Crystal & Symmetry & Functional & Result \\
\hline
Cr4Pt15Cu intermetallic & P4/mmm, no. 123 & r²SCAN & mean Bader charge (Cr) 1.20 e; mean Bader charge (Pt) -0.35 e; mean Bader charge (Cu) 0.48 e \\
C24H24BN & I-42m, no. 121 & r2SCAN+rVV10 & mean Bader charge (C) -0.15 e; mean Bader charge (H) 0.12 e; mean Bader charge (B) 1.99 e; mean Bader charge (N) -1.14 e \\
Ca2Au3Zn4Ga intermetallic & P-4m2, no. 115 & r²SCAN & mean Bader charge (Ca) 1.46 e; mean Bader charge (Au) -1.16 e; mean Bader charge (Zn) 0.16 e; mean Bader charge (Ga) -0.07 e \\
MgRh2ZnGa2 intermetallic & P-3m1, no. 164 & r²SCAN & mean Bader charge (Mg) 1.62 e; mean Bader charge (Rh) -1.06 e; mean Bader charge (Zn) 0.23 e; mean Bader charge (Ga) 0.14 e \\